According to LAK on r2SCAN geometries, an O atom (bonded to 1 In, 1 Ga and 1 Zn at 1.80 to 2.09 Å) in amorphous InGaZnO4 (cooled at 3 K/ps) (defect-free, quenched sample 2) (remark: such values missed their lab check; a learned potential made the glass) has a ¹⁷O quadrupolar coupling constant C_Q of 4.03 MHz.